Computed values

Crystal  Space group  System  Method  net spin moment [μB per atom]
RbMnNiF<sub>6</sub>  Imma, #74  -  r²SCAN  0.22
TaVS<sub>5</sub>  Pm, #6  at 6 GPa  GGA-PBEsol  0.00
iron(III) tantalate (FeTaO<sub>4</sub>)  C2/m, #12  -  DFT-LDA  0.82
Nb2MnFe  P4/mmm  -  DFT-LDA  0.15